Simulation summary

The (001) face of orthorhombic Ag47BiS24 (space group Amm2) was studied in r2SCAN meta-GGA, where its surface energy equals 0.26 J/m².

The (100) face of tetragonal Ba2Gd2O5 (space group P4mm) was studied in r²SCAN+rVV10, where its surface energy equals 0.88 J/m².